crystal; symmetry; case; method; result
Hf2Ta3C5; #12; point defect P_C (next to 6 Hf), 1 in 15; GGA-PBEsol; "lattice parameter a 5.565 Å; unit cell dimension b 3.213 Å; c-axis lattice parameter 13.25 Å; ⟨d⟩ from the doped site to its 6 NNs 2.437 Å; relative change in volume per atom 2.709 %"
Mg2ZnSTe2; #156; (11-20)-oriented surface, 4.3 Å film; PBE+D3(BJ); calculated min. direct gap 2.743 eV